Computed values

Crystal & Symmetry & Case & Method & Remark & Top optical phonon [cm-1] \\
\hline
intermetallic ScCu$_{4}$Al & F$\bar{4}$3m & - & r²SCAN & without LO-TO splitting & 340 \\
Mg$_{6}$GeO$_{8}$ & Fm$\bar{3}$m & (001)-plane biaxial strain: -3% & r²SCAN & without LO-TO splitting & 648 \\
titanium zinc silicide (TiZn$_{2}$Si) & P4/mmm & (001)-plane biaxial strain: +1% & r²SCAN & without LO-TO splitting & 323 \\
intermetallic TaPt$_{3}$Zn$_{2}$ & P4/mmm & lattice parameters set to VPt$_{3}$Zn$_{2}$ values & r²SCAN & without LO-TO splitting & 235 \\